Nb4RhW3 (Pmmm) was studied in r2SCAN meta-GGA, where its shear modulus G equals 89.3 GPa, its elastic modulus (E) equals 238 GPa, its transverse contraction ratio equals 0.33, its ρ equals 12.8 g/cc, its bulk modulus −V(∂P/∂V) equals 240 GPa and its universal anisotropy index (5G_V/GR + KV/KR − 6) equals 0.21.
CsH5O6P2 (C2/c) was studied in r2SCAN meta-GGA, where its CBM effective mass equals 1.20 m_0.
Fe2GeLaN (Cmcm) was studied in r2SCAN meta-GGA, where its n(La 5d) per atom summed over filled states equals 1.9, its occupied La 5d band centre relative to EF equals -3.10 eV, its n(La 4f) per atom summed over filled states equals 0.2, its occupied La 4f band centre relative to EF equals -2.23 eV, its n(Fe 3d) per atom summed over filled states equals 6.5 and its occupied Fe 3d band centre relative to EF equals -3.05 eV.
In2Pd5Pt5 (C2/m) was studied in r2SCAN meta-GGA, where its unscreened intraband plasma energy equals 4.44 eV, its smallest principal value of unscreened ħω_p equals 3.81 eV, its energy of the lowest-lying plasmon equals 22.66 eV, its plasmonic figure of merit −ε′/ε″ at 633 nm equals 0.56, its opaque-surface solar absorptance α_sol equals 31 % and its luminous transmittance T_lum for a 10 nm thin film equals 23 %.
Cu4ScTiZn2 (P4/mmm) was studied in r2SCAN meta-GGA, where its ε2 at 0.5 eV excluding the intraband (Drude) term equals 64, its ε2 at 0.75 eV excluding the intraband (Drude) term equals 44, its ε2 at 1 eV excluding the intraband (Drude) term equals 38, its ε2 at 1.25 eV excluding the intraband (Drude) term equals 24, its ε2 at 1.5 eV excluding the intraband (Drude) term equals 17 and its ε2 at 2 eV excluding the intraband (Drude) term equals 10.
Cl6MnRb2Sn (Fm-3m) was studied in r2SCAN+U+rVV10, where its net spin moment equals 0.00 μ_B/atom.
H6MgSr2 (P-3m1) was studied in r2SCAN meta-GGA, where its B0 equals 47 GPa.
Within r2SCAN meta-GGA, Cu5LaMg (Pnma) is found to have a computed electronic band gap of 0.00 eV.